formula & case & functional & remark & Arrhenius activation energy of the reaction from the adsorbed state at 250 °C [eV] & log10(k/s⁻¹) from the adsorbed state at 250 °C \\
\hline
clean Cu(111) & reaction Mn(iPr-amd)2 → C16H33MnN4* + H* (by C-H scission; Mn(iPr-amd)2 = bis(N,N'-diisopropylacetamidinato)manganese), at a gas pressure of 10 Pa, in a 1.48 nm² simulation cell & transition-state theory on optB88-vdW//r²SCAN+rVV10 & r2SCAN+rVV10 missed its lab check on sticking probabilities; crowded by its periodic images; the adsorbed molecule has a nearly broken bond; with estimated vibrations & 1.10 & 4.5 \\